First-principles data

formula, symmetry, system, method, perpendicular strain ε_⊥ along the (0001) normal [%]
ordered W₀.₂₅Mo₀.₇₅S₀.₇₅Se₁.₂₅, "P3m1, no. 156", +1.5% biaxial strain parallel to (0001), PBE+D3(BJ), -0.561
ordered Hf₁.₅Ti₀.₅NbN₃, "P3̄m1, no. 164", +0.75% biaxial strain parallel to (0001), r²SCAN, -0.682
Sc2InGaO6, P-3m1, +2% biaxial strain in the (0001) plane, GGA-PBEsol, -1.351
ordered AlSe₀.₅S₀.₅, "P6̄m2, no. 187", +0.75% biaxial strain parallel to (0001), PBE+D3(BJ), -0.393
Mg2SnGeO6, R3, -0.5% biaxial strain in the (0001) plane, GGA-PBE, 0.303
GdYO₂, "R3m, no. 160", +2% biaxial strain parallel to (0001), GGA-PBE, -1.362
CuPt-ordered InSb₀.₅As₀.₅, -, +2.4% biaxial strain parallel to (0001), GGA-PBEsol, -1.479
ordered W₀.₅Mo₀.₅SSe, "P6̄m2, no. 187", -1% biaxial strain parallel to (0001), PBE+D3(BJ), 0.368
GaBAs₂, "R3m, no. 160", +1.5% biaxial strain parallel to (0001), GGA-PBEsol, -0.575
LuNiFeO₄, "R3m, no. 160", -1% biaxial strain parallel to (0001), GGA-PBE, 0.999
Ba₂TiVS₆, "P3̄m1, no. 164", +2.25% biaxial strain parallel to (0001), GGA-PBEsol, -0.730
In4Al4P4Sb3As, R3m, -0.5% biaxial strain in the (0001) plane, GGA-PBE, 0.263
hexagonal lithium peroxide, -, +0.75% biaxial strain parallel to (0001), GGA-PBEsol, -0.120
Rb₂CdHfSe₄, "P6̄m2, no. 187", +1.5% biaxial strain parallel to (0001), GGA-PBE, -1.580
ordered ScGa₀.₅Al₀.₅O₃, "R3, no. 146", -3% biaxial strain parallel to (0001), GGA-PBEsol, 2.576
ordered In₀.₂₅Ga₀.₇₅Se₀.₇₅S₀.₂₅, "P3m1, no. 156", -2% biaxial strain parallel to (0001), PBE+D3(BJ), 1.261